Simulation summary

compound; system; method; remark; result
fcc Rh(100) under a thin melt-quenched Ta layer; layer of 26 atoms per nm², mean of 2 samples, 116 Å² surface cell; PBEsol + Boltzmann transport; "the same calculation in r2SCAN missed its lab check; a learned potential made the layer; so thin a layer can crystallize, which makes the result depend on the cell"; "drift-momentum loss fraction 1 − p on electron scattering (specular = 0) 0.734; resistivity size-effect coefficient per surface, Δρ × t, thick-film limit 4.92 μΩ cm nm"
Si-terminated B20 CoSi(111) with a flat, clean surface; terminated with the top layer 0.24 Å above the next ((Co)) layer, (1×1) surface cell; r2SCAN + Boltzmann transport; "this method missed its lab check on pure metals; leaves out conduction by topological surface states; a lower electronic state was found but not used"; "drift-momentum loss fraction 1 − p on electron scattering (specular = 0) 0.490; resistivity size-effect coefficient per surface, Δρ × t, thick-film limit 110.42 μΩ cm nm; diffuse fraction (1 − p) for the unrelaxed atomic positions, 0 for mirror-like reflection 0.499; thickness-normalized surface resistivity contribution, Δρ·t per surface, thick film, hypothetical perfectly diffuse surface 225.39 μΩ cm nm"
body-centred cubic tungsten (100) surface carrying one hydrogen adatom per surface cell; slab cell with in-plane area A = 161 Å^2; PBEsol+SOC + Boltzmann transport; "the same calculation in r2SCAN missed its lab check; the bare face reconstructs in this cell"; "drift-momentum loss fraction 1 − p on electron scattering (specular = 0) 0.494; resistivity size-effect coefficient per surface, Δρ × t, thick-film limit 9.98 μΩ cm nm; diffuse-scattering cross-section of a single defect 11.5 Å²; surface-defect resistivity increase times thickness, referred to the clean surface, per 1 nm⁻² of defects 2.31 μΩ cm nm"
Al-terminated CsCl-type NiAl(100) with one adsorbed N atom per cell; 131 Å² surface cell; PBEsol + Boltzmann transport; the same calculation in r2SCAN missed its lab check on pure metals; "drift-momentum loss fraction 1 − p on electron scattering (specular = 0) 0.384; resistivity size-effect coefficient per surface, Δρ × t, thick-film limit 4.40 μΩ cm nm; diffuse-scattering cross-section of a single defect 47.3 Å²; surface-defect resistivity increase times thickness, referred to the clean surface, per 1 nm⁻² of defects 5.42 μΩ cm nm"
Si-terminated C49 ZrSi2(110) with a flat, clean surface; cut with its top layer 0.37 Å above the next (Si) layer, primitive surface cell; PBEsol + Boltzmann transport; the same calculation in r2SCAN missed its lab check on pure metals; "drift-momentum loss fraction 1 − p on electron scattering (specular = 0) 0.694; direction-averaged (ρ − ρ_bulk)·d per surface of a thick film 37.87 μΩ cm nm; thickness-normalised excess resistivity Δρ·d for one surface of a thick film, current in the [001] direction 24.79 μΩ cm nm; thickness-normalised excess resistivity Δρ·d for one surface of a thick film, current in the [1-10] direction 50.99 μΩ cm nm; diffuse fraction (1 − p) for the unrelaxed atomic positions, 0 for mirror-like reflection 0.681; thickness-normalized surface resistivity contribution, Δρ·t per surface, thick film, hypothetical perfectly diffuse surface 54.54 μΩ cm nm"
D022 Al3Hf(112) with a flat, clean surface; primitive surface cell; PBEsol+SOC + Boltzmann transport; the same calculation in r2SCAN missed its lab check on pure metals; "drift-momentum loss fraction 1 − p on electron scattering (specular = 0) 0.710; direction-averaged (ρ − ρ_bulk)·d per surface of a thick film 18.99 μΩ cm nm; thickness-normalised excess resistivity Δρ·d for one surface of a thick film, current in the [11-1] direction 20.19 μΩ cm nm; thickness-normalised excess resistivity Δρ·d for one surface of a thick film, current in the [1-10] direction 17.74 μΩ cm nm; diffuse fraction (1 − p) for the unrelaxed atomic positions, 0 for mirror-like reflection 0.701; thickness-normalized surface resistivity contribution, Δρ·t per surface, thick film, hypothetical perfectly diffuse surface 26.73 μΩ cm nm"
fcc Ir(110) capped with a thin melt-quenched IrO₂ layer; layer areal density 43 atoms/nm², average of 2 samples, 125 Å² in-plane cell; PBEsol + Boltzmann transport; "the same calculation in r2SCAN missed its lab check; a learned potential made the layer"; "drift-momentum loss fraction 1 − p on electron scattering (specular = 0) 0.849; direction-averaged (ρ − ρ_bulk)·d per surface of a thick film 5.89 μΩ cm nm; thickness-normalised excess resistivity Δρ·d for one surface of a thick film, current in the [1-10] direction 4.82 μΩ cm nm; thickness-normalised excess resistivity Δρ·d for one surface of a thick film, current in the [001] direction 6.97 μΩ cm nm"
Al/Pd-terminated B20 PdAl(210) with a flat, clean surface; cut with its top layer 0.21 Å above the next (Al/Pd) layer, primitive surface cell; r2SCAN + Boltzmann transport; "this method missed its lab check on pure metals; leaves out conduction by topological surface states"; "drift-momentum loss fraction 1 − p on electron scattering (specular = 0) 0.637; direction-averaged (ρ − ρ_bulk)·d per surface of a thick film 21.73 μΩ cm nm; thickness-normalised excess resistivity Δρ·d for one surface of a thick film, current in the [001] direction 18.91 μΩ cm nm; thickness-normalised excess resistivity Δρ·d for one surface of a thick film, current in the [1-20] direction 24.61 μΩ cm nm; diffuse fraction (1 − p) for the unrelaxed atomic positions, 0 for mirror-like reflection 0.651; thickness-normalized surface resistivity contribution, Δρ·t per surface, thick film, hypothetical perfectly diffuse surface 34.12 μΩ cm nm"
Pd/Si-terminated Fe2P-type Pd2Si(0001) with one adsorbed F atom per cell; cut with its top layer 1.75 Å above the next (Pd/Si) layer, termination variant 1, 145 Å² surface cell; r2SCAN + Boltzmann transport; this method missed its lab check on pure metals; "drift-momentum loss fraction 1 − p on electron scattering (specular = 0) 0.193; resistivity size-effect coefficient per surface, Δρ × t, thick-film limit 9.64 μΩ cm nm; diffuse-scattering cross-section of a single defect 19.2 Å²; surface-defect resistivity increase times thickness, referred to the clean surface, per 1 nm⁻² of defects 9.57 μΩ cm nm"
CsCl-type RhAl(110) capped with a thin melt-quenched SiO₂ layer; layer areal density 39 atoms/nm², average of 2 samples, 100 Å² in-plane cell; PBEsol + Boltzmann transport; "the same calculation in r2SCAN missed its lab check on pure metals; a learned potential made the layer; a wider cell would probably scatter more"; "drift-momentum loss fraction 1 − p on electron scattering (specular = 0) 0.284; direction-averaged (ρ − ρ_bulk)·d per surface of a thick film 7.86 μΩ cm nm; thickness-normalised excess resistivity Δρ·d for one surface of a thick film, current in the [001] direction 8.71 μΩ cm nm; thickness-normalised excess resistivity Δρ·d for one surface of a thick film, current in the [1-10] direction 6.97 μΩ cm nm"
MnP-type PtSi(010) with 8.2 O atoms per nm², deposited at random and annealed; mean of 2 samples, 134 Å² surface cell; r2SCAN + Boltzmann transport; this method missed its lab check on pure metals; "drift-momentum loss fraction 1 − p on electron scattering (specular = 0) 0.639; direction-averaged (ρ − ρ_bulk)·d per surface of a thick film 18.62 μΩ cm nm; thickness-normalised excess resistivity Δρ·d for one surface of a thick film, current in the [100] direction 19.79 μΩ cm nm; thickness-normalised excess resistivity Δρ·d for one surface of a thick film, current in the [001] direction 17.42 μΩ cm nm"
bcc Mo(211) capped with a thin melt-quenched SiC layer; layer areal density 44 atoms/nm², average of 2 samples, 146 Å² in-plane cell; LAK + Boltzmann transport; "the same calculation in r2SCAN missed its lab check; a learned potential made the layer"; "drift-momentum loss fraction 1 − p on electron scattering (specular = 0) 0.727; direction-averaged (ρ − ρ_bulk)·d per surface of a thick film 8.62 μΩ cm nm; thickness-normalised excess resistivity Δρ·d for one surface of a thick film, current in the [1-1-1] direction 7.36 μΩ cm nm; thickness-normalised excess resistivity Δρ·d for one surface of a thick film, current in the [01-1] direction 9.89 μΩ cm nm"
fcc Cu(100) capped with a thin melt-quenched TaN layer; layer areal density 45 atoms/nm², average of 2 samples, 102 Å² in-plane cell; PBEsol + Boltzmann transport; "the same calculation in r2SCAN missed its lab check; a learned potential made the layer"; "drift-momentum loss fraction 1 − p on electron scattering (specular = 0) 1.017; resistivity size-effect coefficient per surface, Δρ × t, thick-film limit 11.67 μΩ cm nm"
Pnma Rh2Si(010) with 7.5 O atoms per nm², deposited at random and annealed; configurational average (2 samples), supercell area A = 80 Å²; r2SCAN + Boltzmann transport; "this method missed its lab check on pure metals; a wider cell would probably scatter more"; "drift-momentum loss fraction 1 − p on electron scattering (specular = 0) 0.633; direction-averaged (ρ − ρ_bulk)·d per surface of a thick film 14.87 μΩ cm nm; thickness-normalised excess resistivity Δρ·d for one surface of a thick film, current in the [100] direction 19.79 μΩ cm nm; thickness-normalised excess resistivity Δρ·d for one surface of a thick film, current in the [001] direction 9.95 μΩ cm nm"
adatom-roughened RhAl(110) (CsCl prototype, host atoms on random lattice sites, θ = 0.75 ML); configurational average (2 samples), supercell area A = 100 Å²; r2SCAN + Boltzmann transport; "this method missed its lab check on pure metals; a wider cell would probably scatter more"; "drift-momentum loss fraction 1 − p on electron scattering (specular = 0) 0.601; direction-averaged (ρ − ρ_bulk)·d per surface of a thick film 17.01 μΩ cm nm; thickness-normalised excess resistivity Δρ·d for one surface of a thick film, current in the [001] direction 21.76 μΩ cm nm; thickness-normalised excess resistivity Δρ·d for one surface of a thick film, current in the [1-10] direction 12.28 μΩ cm nm"
fcc-Rh(100) + 1 N adatom/cell; slab cell with in-plane area A = 116 Å^2; PBEsol + Boltzmann transport; the same calculation in r2SCAN missed its lab check; "drift-momentum loss fraction 1 − p on electron scattering (specular = 0) 0.544; resistivity size-effect coefficient per surface, Δρ × t, thick-film limit 3.64 μΩ cm nm; diffuse-scattering cross-section of a single defect 18.9 Å²; surface-defect resistivity increase times thickness, referred to the clean surface, per 1 nm⁻² of defects 1.26 μΩ cm nm"
hcp Ru(10-10) roughened by a compact island of about half a monolayer of its own atoms; cut with its top layer 0.78 Å above the next, 92 Å² surface cell; LAK + Boltzmann transport; the same calculation in r2SCAN missed its lab check; "drift-momentum loss fraction 1 − p on electron scattering (specular = 0) 0.848; direction-averaged (ρ − ρ_bulk)·d per surface of a thick film 5.74 μΩ cm nm; thickness-normalised excess resistivity Δρ·d for one surface of a thick film, current in the [1-210] direction 7.80 μΩ cm nm; thickness-normalised excess resistivity Δρ·d for one surface of a thick film, current in the [0001] direction 3.67 μΩ cm nm"
Si-terminated IrSi(001) surface, MnP structure type, atomically flat and clean; terminated with the top layer 0.89 Å above the next ((Ir)) layer, (1×1) surface cell; PBEsol + Boltzmann transport; the same calculation in r2SCAN missed its lab check on pure metals; "drift-momentum loss fraction 1 − p on electron scattering (specular = 0) 0.669; direction-averaged (ρ − ρ_bulk)·d per surface of a thick film 52.41 μΩ cm nm; thickness-normalised excess resistivity Δρ·d for one surface of a thick film, current in the [010] direction 0.21 μΩ cm nm; thickness-normalised excess resistivity Δρ·d for one surface of a thick film, current in the [100] direction 104.98 μΩ cm nm; diffuse fraction (1 − p) for the unrelaxed atomic positions, 0 for mirror-like reflection 0.516; thickness-normalized surface resistivity contribution, Δρ·t per surface, thick film, hypothetical perfectly diffuse surface 78.31 μΩ cm nm"
fluorite AuAl2(110) with one adsorbed O atom per cell; 153 Å² surface cell; LAK + Boltzmann transport; "the same calculation in r2SCAN missed its lab check on pure metals; the bare face reconstructs in this cell"; "drift-momentum loss fraction 1 − p on electron scattering (specular = 0) 0.456; direction-averaged (ρ − ρ_bulk)·d per surface of a thick film 8.11 μΩ cm nm; thickness-normalised excess resistivity Δρ·d for one surface of a thick film, current in the [1-10] direction 7.29 μΩ cm nm; thickness-normalised excess resistivity Δρ·d for one surface of a thick film, current in the [001] direction 8.92 μΩ cm nm; diffuse-scattering cross-section of a single defect 26.9 Å²; surface-defect resistivity increase times thickness, referred to the clean surface, per 1 nm⁻² of defects 4.78 μΩ cm nm"
Si-terminated R-3m CaSi2(0001) with a flat, clean surface; cut with its top layer 0.95 Å above the next (Si) layer, primitive surface cell; r2SCAN + Boltzmann transport; this method missed its lab check on pure metals; "drift-momentum loss fraction 1 − p on electron scattering (specular = 0) 0.096; resistivity size-effect coefficient per surface, Δρ × t, thick-film limit 3.24 μΩ cm nm; diffuse fraction (1 − p) for the unrelaxed atomic positions, 0 for mirror-like reflection 0.096; thickness-normalized surface resistivity contribution, Δρ·t per surface, thick film, hypothetical perfectly diffuse surface 33.85 μΩ cm nm"
fcc-Ir(100) + 1 Al adatom/cell; slab cell with in-plane area A = 118 Å^2; r2SCAN + Boltzmann transport; this method missed its lab check; "drift-momentum loss fraction 1 − p on electron scattering (specular = 0) 0.385; resistivity size-effect coefficient per surface, Δρ × t, thick-film limit 2.85 μΩ cm nm; diffuse-scattering cross-section of a single defect 14.0 Å²; surface-defect resistivity increase times thickness, referred to the clean surface, per 1 nm⁻² of defects 1.04 μΩ cm nm"
fcc Al(100) with one adsorbed O atom per cell; 128 Å² surface cell; LAK + Boltzmann transport; the same calculation in r2SCAN missed its lab check; "drift-momentum loss fraction 1 − p on electron scattering (specular = 0) 0.298; resistivity size-effect coefficient per surface, Δρ × t, thick-film limit 3.45 μΩ cm nm; diffuse-scattering cross-section of a single defect 29.4 Å²; surface-defect resistivity increase times thickness, referred to the clean surface, per 1 nm⁻² of defects 3.40 μΩ cm nm"
fcc Cu(100) with surface roughness modeled by 0.25 monolayer of extra Cu atoms at randomly chosen lattice positions; configurational average (2 samples), supercell area A = 102 Å²; PBEsol + Boltzmann transport; the same calculation in r2SCAN missed its lab check; "drift-momentum loss fraction 1 − p on electron scattering (specular = 0) 0.387; resistivity size-effect coefficient per surface, Δρ × t, thick-film limit 4.44 μΩ cm nm"
D022 Al3Ti(112) with one adsorbed O atom per cell; slab cell with in-plane area A = 110 Å^2; PBEsol + Boltzmann transport; the same calculation in r2SCAN missed its lab check on pure metals; "drift-momentum loss fraction 1 − p on electron scattering (specular = 0) 0.818; direction-averaged (ρ − ρ_bulk)·d per surface of a thick film 20.63 μΩ cm nm; thickness-normalised excess resistivity Δρ·d for one surface of a thick film, current in the [11-1] direction 23.45 μΩ cm nm; thickness-normalised excess resistivity Δρ·d for one surface of a thick film, current in the [1-10] direction 17.82 μΩ cm nm; diffuse-scattering cross-section of a single defect 11.4 Å²; surface-defect resistivity increase times thickness, referred to the clean surface, per 1 nm⁻² of defects 2.89 μΩ cm nm"
Pmmn Cu3Al(100) under a thin melt-quenched Al2O3 layer; layer of 49 atoms per nm², mean of 2 samples, 92 Å² surface cell, with the a axis shorter than b; PBEsol + Boltzmann transport; "the same calculation in r2SCAN missed its lab check on pure metals; a learned potential made the layer"; "drift-momentum loss fraction 1 − p on electron scattering (specular = 0) 0.679; direction-averaged (ρ − ρ_bulk)·d per surface of a thick film 10.95 μΩ cm nm; thickness-normalised excess resistivity Δρ·d for one surface of a thick film, current in the [001] direction 9.96 μΩ cm nm; thickness-normalised excess resistivity Δρ·d for one surface of a thick film, current in the [010] direction 11.95 μΩ cm nm"
pristine Al-terminated (0001) surface of P6/mmm Zr₄Al₃; smallest surface unit cell; LAK + Boltzmann transport; the same calculation in r2SCAN missed its lab check on pure metals; "drift-momentum loss fraction 1 − p on electron scattering (specular = 0) 0.165; resistivity size-effect coefficient per surface, Δρ × t, thick-film limit 5.00 μΩ cm nm; diffuse fraction (1 − p) for the unrelaxed atomic positions, 0 for mirror-like reflection 0.065; thickness-normalized surface resistivity contribution, Δρ·t per surface, thick film, hypothetical perfectly diffuse surface 30.29 μΩ cm nm"
hcp Ru(0001) under a thin melt-quenched SiO2 layer deposited with about 4 extra O atoms per nm²; layer areal density 42 atoms/nm², average of 2 samples, 101 Å² in-plane cell; r2SCAN + Boltzmann transport; "this method missed its lab check; a learned potential made the layer"; "drift-momentum loss fraction 1 − p on electron scattering (specular = 0) 0.630; resistivity size-effect coefficient per surface, Δρ × t, thick-film limit 4.51 μΩ cm nm"
Si-terminated CaF2-type CoSi₂(100) with a single O atom adsorbed per surface supercell; slab cell with in-plane area A = 113 Å^2; r2SCAN + Boltzmann transport; "this method missed its lab check on pure metals; the bare face reconstructs in this cell"; "drift-momentum loss fraction 1 − p on electron scattering (specular = 0) 0.639; resistivity size-effect coefficient per surface, Δρ × t, thick-film limit 10.47 μΩ cm nm; diffuse-scattering cross-section of a single defect 0.7 Å²; surface-defect resistivity increase times thickness, referred to the clean surface, per 1 nm⁻² of defects 0.12 μΩ cm nm"
C54 TiSi2(001) with one adsorbed C atom per cell; 157 Å² surface cell, with a the shortest axis and c the longest; LAK + Boltzmann transport; "the same calculation in r2SCAN missed its lab check on pure metals; the bare face reconstructs in this cell"; "drift-momentum loss fraction 1 − p on electron scattering (specular = 0) 0.491; direction-averaged (ρ − ρ_bulk)·d per surface of a thick film 8.03 μΩ cm nm; thickness-normalised excess resistivity Δρ·d for one surface of a thick film, current in the [100] direction 8.06 μΩ cm nm; thickness-normalised excess resistivity Δρ·d for one surface of a thick film, current in the [010] direction 8.01 μΩ cm nm; diffuse-scattering cross-section of a single defect 35.4 Å²; surface-defect resistivity increase times thickness, referred to the clean surface, per 1 nm⁻² of defects 5.79 μΩ cm nm"
Al-terminated ScAl(100) surface, CsCl structure type, atomically flat and clean; smallest surface unit cell; r2SCAN + Boltzmann transport; this method missed its lab check on pure metals; "drift-momentum loss fraction 1 − p on electron scattering (specular = 0) 0.026; resistivity size-effect coefficient per surface, Δρ × t, thick-film limit 0.94 μΩ cm nm; diffuse fraction (1 − p) for the unrelaxed atomic positions, 0 for mirror-like reflection 0.097; thickness-normalized surface resistivity contribution, Δρ·t per surface, thick film, hypothetical perfectly diffuse surface 35.80 μΩ cm nm"
fcc Al(111) under a graphene monolayer; slab cell with in-plane area A = 111 Å^2; LAK + Boltzmann transport; the same calculation in r2SCAN missed its lab check; "drift-momentum loss fraction 1 − p on electron scattering (specular = 0) 0.478; resistivity size-effect coefficient per surface, Δρ × t, thick-film limit 4.62 μΩ cm nm"
Ru-terminated RuAl(100) surface, CsCl structure type, atomically flat and clean; smallest surface unit cell; r2SCAN + Boltzmann transport; this method missed its lab check on pure metals; "drift-momentum loss fraction 1 − p on electron scattering (specular = 0) 0.037; resistivity size-effect coefficient per surface, Δρ × t, thick-film limit 0.31 μΩ cm nm; diffuse fraction (1 − p) for the unrelaxed atomic positions, 0 for mirror-like reflection 0.017; thickness-normalized surface resistivity contribution, Δρ·t per surface, thick film, hypothetical perfectly diffuse surface 8.33 μΩ cm nm"